Simulation summary

| Crystal | Symmetry | Functional | Remark | Formation energy [eV per atom] |
|---|---|---|---|---|
| ZrMoWN3 | Imm2 | N12 | - | -0.42 |
| intermetallic La3FeSn | #99 | LAK | doubtful: it includes the strain energy of another functional's geometry | -0.12 |
| magnesium hafnium nitride MgHfN2 | #141 | DFT-PBEsol | - | -1.56 |
| strontium platinum bromide SrPtBr6 | #148 | DFT-HSE06 | - | -1.09 |
| thallium nickel aluminum fluoride TlNiAlF6 | #149 | DFT-r2SCAN | - | -2.92 |
| intermetallic Co9Cu5 | #38 | SevenNet-0 (machine-learned potential) | - | 0.09 |
| RhCoInAl | F-43m | DFT-PBEsol | - | -0.41 |
| intermetallic Ni3CdAl2 | #123 | vdW-DF-C09 | doubtful: it includes the strain energy of another functional's geometry | -0.44 |
| potassium germanide KGe6 | #63 | AM05 | doubtful: it includes the strain energy of another functional's geometry | -0.06 |
| RbIBr6 | #2 | DFT-HSE06 | doubtful: it includes the strain energy of another functional's geometry | -0.59 |
| GaBN2 | #39 | rSCAN | doubtful: it includes the strain energy of another functional's geometry | -0.75 |
| Ir2AgCuAl2 | P4mm | DFT-r2SCAN | - | -0.40 |